Calculated properties

Compound & Symmetry & System & Theory & Remark & Substitution energy [eV] \\
\hline
MgSc2Al9 & P4/mmm & Hf substituting for Sc, 1 in 8 & HSE06 hybrid DFT & - & 0.3 \\
HfTi4NbN6 & P3m1, no. 156 & Sn substitutional on Ti (Sn_Ti) (site 1 of 4), 1 of 16 replaced & r2SCAN meta-GGA & doubtful: the cell isn't fully relaxed & 7.2 \\
chalcopyrite ZnSiAs2 & I-42d & Ge substituting for Si, 1 in 8 & GGA-PBEsol & - & 0.2 \\
zinc telluride (ZnTe) & P6422, no. 181 & Pt substitutional on Zn (Pt_Zn), 1 of 12 replaced & DFT-LDA & doubtful: it includes the strain energy of another functional's geometry & 1.0 \\
BaMg5Au2 & Immm, no. 71 & Ca substitutional on Mg (Ca_Mg) (2-fold site), 1 of 20 replaced & optPBE-vdW & - & 0.0 \\
MgYGe & I4/mmm, no. 139 & Al substitutional on Ge (Al_Ge), 1 of 10 replaced & HSE06 hybrid DFT & - & 1.6 \\
Ag2Mo2O7 & P-1 & Mg substituting for Ag (5-fold site), 1 in 8 & HSE06 hybrid DFT & - & -3.5 \\
GaBiO4 & Cmmm & N substituting for O (next to 1 Bi and 2 Ga), 1 in 16 & MACE-MPA-0 (machine-learned potential) & - & 4.2 \\
CaAu2In & P63/mmc, no. 194 & Ga substitutional on In (Ga_In), 1 of 8 replaced & PET-OMat-S (machine-learned potential) & - & 0.1 \\
WMo2Cr & P4mm, no. 99 & Re substitutional on W (Re_W), 1 of 8 replaced & SCAN+rVV10 & doubtful: it includes the strain energy of another functional's geometry & -0.1 \\
ScPt2Zn3 & P6/mmm, no. 191 & Ti substitutional on Sc (Ti_Sc), 1 of 6 replaced & PET-OMat-S (machine-learned potential) & - & 1.2 \\
ilmenite-type CuVO3 & R-3, no. 148 & Pb substitutional on vanadium (Pb_V), 1 of 8 replaced & DFT-LDA & doubtful: it includes the strain energy of another functional's geometry & 6.9 \\
RbAgC2 & P4/mmm, no. 123 & Sr substitutional on Rb (Sr_Rb), 1 of 8 replaced & HSE06 hybrid DFT & doubtful: it includes the strain energy of another functional's geometry & -0.2 \\
enargite-type Cu3SbS4 & - & Bi substitutional on Cu (Bi_Cu) (site 1 of 2), 1 of 12 replaced & HSE06 hybrid DFT & - & 1.3 \\
Rh3AuZn4 & Pmmm, no. 47 & Al substitutional on Zn (Al_Zn) (next to 4 Au and 4 Rh), 1 of 16 replaced & MACE-MPA-0 (machine-learned potential) & - & -1.1 \\
InNiSn & F-43m & Cu substituting for Ni, 1 in 8 & r²SCAN+rVV10 & - & 0.6 \\